Calculations on GeN3Cl in P21/m with MACE-MPA-0 (machine-learned potential) (remark: doubtful: it relaxed to a cell whose proportions differ from the given one's by over 8%) yield a lowest q = 0 optical phonon frequency ν_opt (minus sign if imaginary) of -61.29 1/cm. Calculations on Rb2VI3F in Immm (in the K2VI3F lattice) with PET-OMat-S (machine-learned potential) yield a lowest q = 0 optical phonon frequency ν_opt (minus sign if imaginary) of 28.69 1/cm.